r2SCAN+rVV10 predicts that InRuAs<sub>2</sub> (P-3m1) has a density ρ of 7.80 g/cm^3, an energy above the lowest-energy combination of other phases of 277 meV/atom, a cohesive energy of the solid of 3.99 eV atom⁻¹ and a density of states at the Fermi level of 0.57 per eV per atom.
r2SCAN0 gives boric oxide-I a calculated bandgap energy of 9.90 eV. In the lab, it shows a band gap of 9.0 eV (α, hexagonal).
DFT-r2SCAN predicts that Nb<sub>3</sub>TiS<sub>6</sub> (P6<sub>3</sub>22) has a density ρ of 4.73 g/cm^3, an energy above the lowest-energy combination of other phases of -38 meV/atom, a cohesive energy of the solid of 5.64 eV atom⁻¹ and a density of states at the Fermi level of 0.04 per eV per atom.
DFT-r2SCAN predicts that scheelite-type calcium selenate has an elastic shear modulus of 43 GPa and a modulus of elasticity in tension of 111 GPa.
r2SCAN+U predicts that Ti<sub>7</sub>Fe<sub>16</sub>O<sub>32</sub> (P-4) has a net magnetic moment μ of 0.00 μB per atom.
DD-r2SCANH predicts that vanadium dioxyfluoride (P1) has a calculated bandgap energy of 3.70 eV.
DFT-r2SCAN predicts that PdVSi(112) surface (Pnma) has a surface formation energy of 1.87 J/m2.
r2SCAN+rVV10 predicts that Mg<sub>2</sub>(CH<sub>2</sub>O<sub>2</sub>N)(BO<sub>3</sub>) (Ama2) has a calculated minimum direct band gap of 4.99 eV.
DFT-r2SCAN predicts that Ca<sub>3</sub>TeSe<sub>2</sub> (Fddd) has a net magnetic moment μ of 0.00 μB per atom.
r2SCAN+U gives Ni2Al6O11 (P-3) a B<sub>0</sub> of 237 GPa.
DFT-PBEsol gives kappa-carbide AlFe<sub>3</sub>C(110) surface a WF of 4.54 eV.
DFT-r2SCAN predicts that InTiO (P321) has a mean atomic volume of 16.1 A^3/atom.
r2SCAN+U gives RbCuCoO2 (P2/c) a mean atomic volume of 16.3 A^3/atom.
DFT-r2SCAN predicts that Ga2TiO2 (P-1) has a net magnetic moment μ of 0.00 μB per atom.
DFT-r2SCAN gives barium metasilicate (Pbcm) a density ρ of 4.89 g/cm^3 and a cohesive energy of the solid of 6.23 eV atom⁻¹. In the lab, BaSiO3 (orthorhombic, P212121) shows a density of 4.399 g/cm³ (298 K).
DFT-r2SCAN gives Ga<sub>2</sub>Mg<sub>3</sub>N<sub>4</sub> (C2/m) a calculated bandgap energy of 0.99 eV.